{"compound": "corundum (Al2O3)", "system": "(F_O–Mg_Al) defect complex, charge +1, spin 1/2, about C1 symmetry, nucleus: Mg with 1 F at 1.93 Å and 5 O at 1.93 to 2.22 Å, part of the defect, 2.22 Å from the atom with the most spin", "method": "PBEsol on HSE06 geometries", "remark": "HSE06, which gave the structure, may spread the hole too far; the isotropic part lacks core polarization", "A_iso(²⁵Mg) [MHz]": 1.10, "²⁵Mg axial hyperfine parameter b (A∥ = a + 2b) [MHz]": -0.36}
{"compound": "MgO", "space_group": "Fm-3m, no. 225", "system": "Pd_Mg center, charge 0, spin 1, about Oh symmetry, nucleus: Mg with 6 O at 2.10 to 2.11 Å, 2.98 Å from the atom with the most spin, mean of 12 alike", "method": "DFT-HSE06", "remark": "the isotropic part lacks core polarization", "A_iso(²⁵Mg) [MHz]": 0.36, "²⁵Mg axial hyperfine parameter b (A∥ = a + 2b) [MHz]": -0.12}
{"compound": "C", "space_group": "Fd-3m", "system": "Mg on C's site next to interstitial H, charge 0, spin 1/2, about Cs symmetry, nucleus: Mg with 1 H at 1.56 Å and 10 C at 1.80 to 2.49 Å, part of the defect, 1.8 Å from the atom with the most spin", "method": "PBEsol on HSE06 geometries", "remark": "the isotropic part lacks core polarization", "A_iso(²⁵Mg) [MHz]": 6.11, "²⁵Mg axial hyperfine parameter b (A∥ = a + 2b) [MHz]": -6.74}
{"compound": "HfZrO4", "space_group": "Pc, no. 7", "system": "(Mg_Hf–Sr_Hf) defect complex, polar orthorhombic phase, Hf and Zr in alternate (001) planes, charge -1, spin 1/2, about C1 symmetry, nucleus: Mg with 7 O at 1.92 to 2.31 Å, part of the defect, 2.13 Å from the atom with the most spin", "method": "r2SCAN on HSE06 geometries", "remark": "this charge is never the stable one; the isotropic part lacks core polarization", "A_iso(²⁵Mg) [MHz]": 2.04, "²⁵Mg axial hyperfine parameter b (A∥ = a + 2b) [MHz]": -0.21}
{"compound": "β-Si3N4", "space_group": "P63/m", "system": "Mg on Si's site next to P on Si's site, charge 0, spin 1/2, about C1 symmetry, nucleus: Mg with 4 N at 1.92 to 2.00 Å, part of the defect, 2.0 Å from the atom with the most spin", "method": "DFT-HSE06", "remark": "the isotropic part lacks core polarization", "A_iso(²⁵Mg) [MHz]": 2.89, "²⁵Mg axial hyperfine parameter b (A∥ = a + 2b) [MHz]": -0.18}
{"compound": "bixbyite In2O3", "space_group": "Ia-3, no. 206", "system": "(Mg_In–Mg_In) defect complex, charge -1, spin 1/2, on the In site with 6 O at a mean 2.18 Å and the In site with 6 O at a mean 2.19 Å, about C1 symmetry, nucleus: Mg with 6 O at 2.10 to 2.18 Å, part of the defect, 2.1 Å from the atom with the most spin", "method": "PBEsol on HSE06 geometries", "remark": "this charge is never the stable one; the isotropic part lacks core polarization", "A_iso(²⁵Mg) [MHz]": 3.14, "²⁵Mg axial hyperfine parameter b (A∥ = a + 2b) [MHz]": -0.15}